[WC] Ti₂GeO₂, 2D sheet, lattice fixed to that of V₂GeO₂: calculated E_gap = 0.00 eV